We ran DFT-r2SCAN on sodium metaaluminate (P6<sub>3</sub>/mmc, hexagonal) and found that its net magnetic moment μ is 0.00 μ_B/atom. When V<sub>10</sub>Si<sub>3</sub>O<sub>16</sub> (R-3m, rhombohedral) is calculated with DFT-r2SCAN, the net magnetic moment μ is 0.00 μ_B/atom. When Pt<sub>2</sub>Ge (P-3, trigonal) is calculated with DFT-r2SCAN, the net magnetic moment μ is 0.00 μ_B/atom. When Ga<sub>4</sub>O<sub>5</sub>F<sub>2</sub> (C2/m, monoclinic) is calculated with r²SCAN+rVV10, the net magnetic moment μ is 0.00 μ_B/atom.